Simulation summary

formula; symmetry; system; functional; remark; result
MgZn2WO6; R3; Al substituting for Zn (3-fold site), 1 in 8; r2SCAN+D3(BJ); -; "net spin moment of the cell 1 μB; largest spin moment on one atom 0.173 μB"
Pt5Se7STe2; P-1, No. 2; distant pair; PET-MAD-S 1.6 (machine-learned potential); doubtful: it includes the strain energy of another functional's geometry; interaction energy of the pair (negative for attraction) -0.002 eV
AlN; Fm-3m, No. 225; point defect Au_Al, site fraction 1/16; LDA+U; -; "net spin moment of the cell 1.999 μB; largest spin moment on one atom 0.727 μB"
Y2Zn4GaAl3; P-4m2, No. 115; neutral point defect Ga_Al (4-fold site), 30-atom simulation cell; MVS; -; density of states within about 0.4 eV of the Fermi level 0.248 states/eV per atom
Ba2MgAl2As4; C2/m; (010) surface, 8.1 Å film; MACE-MPA-0 (machine-learned potential); -; surface energy 0.68 J/m2
Hf4TiS4Se6; P3m1, No. 156; -; HSE12; -; "theoretical widest gap near the Fermi level 0.866 eV; theoretical gap between filled and empty levels 0.866 eV"
NbWO4; I4_1md, No. 109; (1 1 0) surface plane, slab thickness = 9.8 Å; r2SCAN+rVV10; -; surface energy 1.61 J/m2
alpha-Mg2C3; -; (1 0 0) surface plane, slab thickness = 13.2 Å; DFT-HSE06; -; surface energy 1.44 J/m2
PdNb2S6; C2/m; sheet, 2 layers; r2SCAN+D3(BJ); -; density of states within about 0.2 eV of the Fermi level 0.138 states/eV per atom
Mg2MnBr6; P-31m; -; DD-RSH-CAM; -; theoretical band gap 6.43 eV
B2 RuSi; -; point defect Pb_Ru, 12.5% Pb doping; SCAN+rVV10; -; density of states within about 0.4 eV of the Fermi level 0.553 states/eV per atom
SbAgSe2; R-3m, No. 166; -; r2SCAN+D3(BJ); -; density of states within about 0.4 eV of the Fermi level 0.117 states/eV per atom